amorphous Ga2O3 (a-Ga2O3), O atom (neighbours Ga at 1.82 Å (which has 4 O), Ga at 1.86 Å (4 O), Ga at 2.13 Å (5 O)), defect-free, quenched sample 6, rearranged to a lower form, 1 eV broadening, energy scale calibrated to ZnO's measured peak by r2SCAN with half a core hole (remark: such values missed their lab check; a learned potential made the glass) → rising-edge energy at 0.25 Mb in the O K-edge absorption spectrum 532.09 eV, centre of gravity of the oxygen K-edge X-ray absorption spectrum over 528–548 eV 539.25 eV, position of the 1st of 2 absorption peaks at the O K edge 535.3 eV, energy of the 2nd of 2 maxima in the oxygen K-edge X-ray absorption spectrum 539.4 eV
Ru [P63/mmc], W on Ru's site, 96-site supercell by DFT (r2SCAN) → atomic magnetic moment of tungsten 0.00 μ_B
hydroxylated α-Al2O3(0001) (15.3 bridging OH/nm²), band of the Hf-O stretch of O bonded to two Al and Hf (mixed with the Al-O stretch of O bonded to two Al and Hf; one mode per cell) at the reacting site after the step O-H* + HfI4 → O-HfI3* + HI, 1.4 nm² cell by rev-vdW-DF2 (remark: not checked against measurements; the product may have lower forms) → IIR per cell (E ⊥ surface) 120 km/mol
wurtzite GaN with Ca on 4.17% of the cation sites and Ge on 4.17% of the cation sites, stress-free, one quasi-random Ga44Ca2Ge2N48 cell, single domain by DFT (LDA) (remark: not checked against measurements) → stiffness tensor element c11 343 GPa, stiffness tensor element c12 135 GPa, stiffness tensor element c13 104 GPa, stiffness tensor element c33 375 GPa, stiffness tensor element c44 89 GPa
surface reaction CH3OH_ads → CH3O_ads + H_ads on Mo(321) with 6.3 × 10¹⁴ cm⁻² of preadsorbed Br, 1.11 nm² cell by RPBE//rev-vdW-DF2 (remark: any barrier to entering the layer is left out) → transition-state energy relative to the gas-phase reactant 0.54 eV
amorphous Ga-Zn oxide (Ga:Zn = 2:1), Ga atom (bonded to 4 O; 3.54 Å from the defect) at an O vacancy (charge +2; the missing O was bonded to 3 Ga; nearest metals Ga at 2.5 Å, Ga at 3.3 Å, Zn at 3.3 Å, Zn at 3.4 Å and Ga at 3.5 Å) by DFT (r2SCAN) (remark: not checked against measurements; a learned potential made the glass; includes a lasting rearrangement of the glass; without the cell's charged background, about 0.2 eV higher per unit of positive charge; with the core hole its sign may differ) → Ga 1s binding energy shift in the initial-state approximation, relative to the Ga mean in the pristine film 0.24 eV, Ga 1s BE shift (initial state only, same atom, defective minus pristine) 0.31 eV
bond-breaking step that turns adsorbed CH3CH(CH3)NCHCH3 into adsorbed CH3CH(CH3)NCCH3 plus hydrogen adatom on Co/Si-terminated CoSi2(110) by harmonic transition-state theory on optB88-vdW//rev-vdW-DF2 (remark: the same calculation in rev-vdW-DF2 missed its lab check on barriers) → log10(kf/s⁻¹) at 200 °C 8.6, log10(kf/s⁻¹) at 300 °C 9.4, log10(kf/s⁻¹) at 400 °C 10.0, log10 of the reverse rate coefficient in s⁻¹ per surface site at 300 °C, for unit coverages of the reacting species 8.3, reactive sticking coefficient at 300 °C (log10) 0.0
the aqueous oxidation of the Ge-Ge bond of Ge(OGeH3)2(GeH3)-GeH3 (a cluster model of germanium under its native oxide) by HO2⁻, 3 further explicit waters, etchant at 1 mol/L, multistep oxidation by ωB97M-V/C-PCM//B3LYP-D4 (remark: this method missed its lab check; the change with temperature is unreliable; ωB97M-V's barriers for Ge and SiGe are far above those from measured etch rates) → log10 of the pseudo-first-order Eyring rate constant per bond in s⁻¹ at 80 °C and 1 mol/L etchant 2.6
single aluminum vacancy near the interface of fully strained Al0.5Ga0.5N on (0001)-oriented GaN, 1.0 Å into the Al0.5Ga0.5N from interface 2, the N face, (000-1), of GaN against Al0.5Ga0.5N, at a site bonded to 4 N by TASK (remark: one site in one model; the defect moves or rebonds away from this site; not converged with the cell's size; a broken-symmetry spin state; the same calculation in HSE06 missed its lab check) → U_eff (q = +2) -0.76 eV
Al4Sb3As [P-43m], Pt-on-Al substitution, an ordered alloy by r2SCAN+rVV10 (remark: this charge state isn't settled) → Bader charge of the Pt atom in charge state +1 -0.61 e, Bader charge of the Pt atom in charge state -1 -0.63 e
InP, K-on-In substitution, charge -2, K relaxed off the site, no free-carrier scattering, 1e20 defects/cm³ by r2SCAN + T-matrix and Boltzmann transport (remark: this method missed its lab check on dopants that give free carriers) → LTC at 300 K with the defect modelled solely by its mass difference ΔM 37.6 W m⁻¹ K⁻¹
N on O's site with added H near the interface of amorphous Al2O3 on β-Ga2O3(-201), 1.1 Å into the β-Ga2O3 from interface 1 by HISS (remark: one site in one model; the passivant doesn't stay bonded at the defect; its depth differs with its charge; not checked against measurements) → binding energy of H relative to a free H atom (positive if bound), charge state +1 before and after binding 3.86 eV